{"compound": "Fe3Co7", "space_group": "C2/m", "system": "(010) surface", "method": "r2SCAN", "work function φ [eV]": 4.83}
{"compound": "Bi₂CaNa(211) slab", "space_group": "P4/mmm", "method": "r2SCAN", "work function φ [eV]": 3.22}
{"compound": "As₄Ba₃Pt₄(114) slab", "space_group": "Immm", "method": "r2SCAN", "work function φ [eV]": 3.32}
{"compound": "Fe₅Ge(0001) slab", "space_group": "P3̄m1", "method": "r²SCAN+rVV10", "work function φ [eV]": 4.65}
{"compound": "KPt₄Si₄(100) slab", "space_group": "I422", "method": "r2SCAN", "work function φ [eV]": 3.18}
{"compound": "InPbTe₂(011̄5) slab", "space_group": "R3̄m", "method": "r²SCAN+rVV10", "work function φ [eV]": 4.32}
{"compound": "C₄Nb₄Ti(101̄) slab", "space_group": "C2/m", "method": "r2SCAN", "work function φ [eV]": 3.89}
{"compound": "cubic BaMoO₃(211) slab", "method": "r2SCAN", "work function φ [eV]": 3.31}